[GLLB-SC] HfZrS2Se2 (space group No. 156): CBM effective mass = 0.58 m_0
[PBE] K2TaNbO6 (space group No. 160), +0.75% (0001) biaxial strain: CBM effective mass = 0.69 m_0